Computed values

DFT (PBEsol) run on zinc-blende GaN, temperature: 300 finished: PBEsol phonon thermal conductivity in the c direction at room temperature from the Boltzmann transport equation = 215.61 W/mK; vs experimental value: GaN (P63mc): thermal conductivity 2 W/(cm K), or 200 W/(m K) (single crystal, 1e+18 carriers per cm³, along c, 298 K, n-type, laser flash)
DFT (PBEsol) run on calcium tin telluride (CaSn4Te5) in I4/m, tetragonal, temperature: 300 finished: PBEsol phonon thermal conductivity in the c direction at room temperature from the Boltzmann transport equation = 2.87 W/mK
DFT (PBEsol) run on thorium iridium antimonide (ThIrSb) in F-43m, cubic, temperature: 300 finished: PBEsol phonon thermal conductivity in the c direction at room temperature from the Boltzmann transport equation = 2.03 W/mK
DFT (PBEsol) run on rock-salt MgS in Fm-3m, temperature: 300, grain: 20 finished: PBEsol phonon thermal conductivity in the c direction at room temperature from the Boltzmann transport equation = 17.61 W/mK
DFT (PBEsol) run on zinc-blende BeO, temperature: 300, grain: 20 finished: PBEsol phonon thermal conductivity in the c direction at room temperature from the Boltzmann transport equation = 426.15 W/mK; vs experimental value: BeO (P63mc): thermal conductivity 209 W/(m K) (311 K)
DFT (PBEsol) run on chalcopyrite AgAlTe2, temperature: 300 finished: PBEsol phonon thermal conductivity in the c direction at room temperature from the Boltzmann transport equation = 2.01 W/mK
DFT (PBEsol) run on zinc-blende Ge0.5Si0.5, temperature: 300 finished: PBEsol phonon thermal conductivity in the c direction at room temperature from the Boltzmann transport equation = 113.89 W/mK
DFT (PBEsol) run on BaMgHgSb2 in Pnma, temperature: 300 finished: PBEsol phonon thermal conductivity in the c direction at room temperature from the Boltzmann transport equation = 0.37 W/mK
DFT (PBEsol) run on alpha-AlF3 in R-3c, rhombohedral, temperature: 300, grain: 20 finished: PBEsol phonon thermal conductivity in the c direction at room temperature from the Boltzmann transport equation = 19.53 W/mK; vs experimental value: AlF3 (phase not stated): thermal conductivity 0.31 W/(m K) (cross-plane, 0.194-0.544 um film on sapphire)
DFT (PBEsol) run on La2Be2SiO7 in P-421m, tetragonal, temperature: 300 finished: PBEsol phonon thermal conductivity in the c direction at room temperature from the Boltzmann transport equation = 8.07 W/mK
DFT (PBEsol) run on AgBeAuSiTe4 in I-4, temperature: 300 finished: PBEsol phonon thermal conductivity in the c direction at room temperature from the Boltzmann transport equation = 0.81 W/mK
DFT (PBEsol) run on ZB GaAs, temperature: 300 finished: PBEsol phonon thermal conductivity in the c direction at room temperature from the Boltzmann transport equation = 38.06 W/mK; vs experimental value: thermal conductivity 0.46 W/(cm K) (high resistivity)
DFT (PBEsol) run on mercury phosphide (HgP2) in Pna21, orthorhombic, temperature: 300 finished: PBEsol phonon thermal conductivity in the c direction at room temperature from the Boltzmann transport equation = 3.53 W/mK
DFT (PBEsol) run on In4S3 in Pnnm, temperature: 300 finished: PBEsol phonon thermal conductivity in the c direction at room temperature from the Boltzmann transport equation = 1.12 W/mK
DFT (PBEsol) run on ordered RbGa0.5Al0.5Sn2 in Cc, monoclinic, temperature: 300 finished: PBEsol phonon thermal conductivity in the c direction at room temperature from the Boltzmann transport equation = 0.38 W/mK
DFT (PBEsol) run on cesium bismuth vanadium oxide (Cs2BiVO6) in Pnma, orthorhombic, temperature: 300 finished: PBEsol phonon thermal conductivity in the c direction at room temperature from the Boltzmann transport equation = 0.31 W/mK
DFT (PBEsol) run on Cu2SiTe3 in Pnma, orthorhombic, temperature: 300 finished: PBEsol phonon thermal conductivity in the c direction at room temperature from the Boltzmann transport equation = 2.06 W/mK
DFT (PBEsol) run on Al2SnO5 in Cm, temperature: 300, grain: 20 finished: PBEsol phonon thermal conductivity in the c direction at room temperature from the Boltzmann transport equation = 15.76 W/mK
DFT (PBEsol) run on rubidium potassium indium arsenide (RbK2InAs2) in Ibam, orthorhombic, temperature: 300 finished: PBEsol phonon thermal conductivity in the c direction at room temperature from the Boltzmann transport equation = 0.53 W/mK
DFT (PBEsol) run on magnesium lead arsenide (Mg2PbAs2) in P-3m1, trigonal, temperature: 300 finished: PBEsol phonon thermal conductivity in the c direction at room temperature from the Boltzmann transport equation = 1.32 W/mK